According to DFT-HSE06, Sc$_{2}$SnS$_{4}$ [No. 227] has a magnetization M of 0.00 μ_B/atom. At the DFT-r2SCAN level, Li5Ti8O16 [R-3m] (remark: the magnetic order is undecided) shows a magnetization M of 0.08 μ_B/atom. At the r²SCAN+rVV10 level, DyNiAl$_{2}$ [No. 63] (remark: 4f moments left out) shows a magnetization M of 0.00 μ_B/atom. According to DFT-r2SCAN, LaAuAl$_{4}$Ge$_{2}$ [No. 166] has a magnetization M of 0.00 μ_B/atom. At the DFT-HSE06 level, Ba$_{6}$Cu$_{3}$Sn$_{3}$SbSe$_{16}$ [No. 161] shows a magnetization M of 0.00 μ_B/atom. At the DFT-HSE06 level, Mg$_{6}$GeO$_{8}$ [No. 225] shows a magnetization M of 0.00 μ_B/atom. At the DFT-HSE06 level, Ga$_{2}$(CN$_{2}$)$_{3}$ [No. 167] shows a magnetization M of 0.00 μ_B/atom. According to DFT-r2SCAN, Dy$_{2}$Mn$_{2}$BeB$_{7}$ [No. 26] (remark: 4f moments left out) has a magnetization M of 0.00 μ_B/atom. According to DFT-PBEsol, LiCa$_{3}$La$_{3}$Mg$_{6}$Au$_{8}$Te$_{6}$ [No. 129] has a magnetization M of 0.00 μ_B/atom. At the DFT-r2SCAN level, rock-salt strontium telluride shows a magnetization M of 0.00 μ_B/atom. According to DFT-r2SCAN, In$_{3}$GaSe$_{3}$ [No. 58] has a magnetization M of 0.00 μ_B/atom. According to r²SCAN+U, Nb$_{2}$V$_{2}$O$_{5}$ [No. 12] has a magnetization M of 0.00 μ_B/atom. At the DFT-r2SCAN level, Zn2PtO4 [P2/c] shows a magnetization M of 0.00 μ_B/atom. At the r²SCAN+rVV10 level, chalcopyrite copper aluminum sulfide shows a magnetization M of 0.00 μ_B/atom. According to r²SCAN+U, nickel metavanadate (NiV$_{2}$O$_{6}$) [No. 146] has a magnetization M of 0.00 μ_B/atom. At the DFT-r2SCAN level, BaTlP [No. 62] shows a magnetization M of 0.00 μ_B/atom. According to r²SCAN+rVV10, Sn$_{6}$Bi$_{3}$Sb [No. 160] has a magnetization M of 0.00 μ_B/atom. According to DFT-r2SCAN, Au$_{5}$Si$_{3}$ [No. 5] has a magnetization M of 0.00 μ_B/atom. At the DFT-r2SCAN level, LaGaTeO6 [P312] shows a magnetization M of 0.00 μ_B/atom. At the r²SCAN+U level, beta′-molybdenum(VI) oxide shows a magnetization M of 0.00 μ_B/atom. At the r²SCAN+U level, Cs$_{7}$Cu$_{7}$O$_{12}$(O$_{2}$)$_{2}$ [No. 12] shows a magnetization M of 0.00 μ_B/atom. According to DFT-r2SCAN, Mn$_{4}$FeS$_{5}$ [No. 129] has a magnetization M of 0.00 μ_B/atom. At the r²SCAN+rVV10 level, HgAsO$_{3}$ [No. 162] shows a magnetization M of 0.00 μ_B/atom. According to DFT-r2SCAN, LaNi$_{5}$Ge$_{2}$ [No. 71] has a magnetization M of 0.00 μ_B/atom.